DFT-r2SCAN gives Ba2LaBiO6 [No. 12] a main component Vzz of the EFG tensor at Ba of -6.66 ×10²¹ V/m², an asymmetry parameter η of the Ba EFG tensor of 0.68, a Ba quadrupolar coupling constant CQ (absolute value) of 38.0 MHz, a highest pure quadrupole resonance frequency of barium of 20.4 MHz, a main component Vzz of the EFG tensor at La of -3.89 ×10²¹ V/m² and an asymmetry parameter η of the La EFG tensor of 0.54.